DFT results

HCl-dosed clean amorphous InGaZnO₄, 6.0 HCl/nm², recoil ejection of Cl from the surface, T = 0 K, cell area A = 1.16 nm², E_recoil = 5.093 eV, outward and ⊥ surface, Cl bound to 1 surface Zn, height −0.59 Å relative to the topmost atom, single trajectory; r2SCAN molecular dynamics (remark: a learned potential made the glass); normal kinetic energy of the Cl atom at 101.8 fs 0.94 eV